* ordered Be₃Zn₀.₅Cd₀.₅O₄ (Imm2): vdW-DF E_form -2.30 eV per atom